Computed values

monoclinic ZrO$_{2}$ (P2$_{1}$/c, No. 14), complex of a N-for-O substitution and a Cl-for-O substitution, charge -1, spin 1/2, on the O site with 4 Zr at a mean 2.21 Å and the O site with 3 Zr at a mean 2.09 Å, about C1 symmetry, nucleus: Zr with 7 O at 2.06 to 2.28 Å, 3.11 Å from the atom with the most spin
functional: r2SCAN on HSE06 geometries
remark: not checked against measurements
quadrupolar coupling constant of ⁹¹Zr: -7.63 MHz